Q: What does DD-PBE0 on HSE06 geometries give for Sn substituting for Ga paired with Fe substituting for Ga in β-gallium(III) oxide (C2/m) (charge +1, spin 5/2, on the Ga site with 6 O at a mean 2.00 Å and the Ga site with 6 O at a mean 2.00 Å, about C1 symmetry, nucleus: O with 2 Ga at 1.89 to 2.13 Å, 1 Sn at 2.09 Å and 1 Fe at 2.10 Å, 2.1 Å from the atom with the most spin)?
A: The a_iso(¹⁷O) is -9.05 MHz, the ¹⁷O anisotropic hfi parameter (A∥ − a)/2 is -2.63 MHz, the nuclear quadrupole coupling constant of ¹⁷O is -2.59 MHz and the Voronoi spin population of the atom is 0.069 electrons.

Q: What does PBEsol on HSE06 geometries give for Sr substituting for Hf paired with Si substituting for Hf in ordered Hf0.5Zr0.5O2 (Pc) (polar orthorhombic phase, Hf and Zr in alternate (001) planes, charge -1, spin 1/2, about C1 symmetry, nucleus: O with 2 Hf at 2.07 to 2.12 Å and 1 Zr at 2.15 Å, 2.56 Å from the atom with the most spin) (remark: this charge is never the stable one)?
A: The a_iso(¹⁷O) is -6.71 MHz, the ¹⁷O anisotropic hfi parameter (A∥ − a)/2 is -11.4 MHz, the nuclear quadrupole coupling constant of ¹⁷O is 1.13 MHz and the Voronoi spin population of the atom is 0.072 electrons.

Q: What does PBEsol on HSE06 geometries give for Si substituting for Hf paired with F substituting for O in monoclinic hafnia (charge 0, spin 1/2, on the O site with 3 Hf at a mean 2.08 Å, about C1 symmetry, nucleus: O with 1 Si at 1.72 Å and 2 Hf at 2.12 to 2.13 Å, 1.72 Å from the atom with the most spin)?
A: The a_iso(¹⁷O) is -31.8 MHz, the ¹⁷O anisotropic hfi parameter (A∥ − a)/2 is -7.68 MHz and the Voronoi spin population of the atom is 0.050 electrons.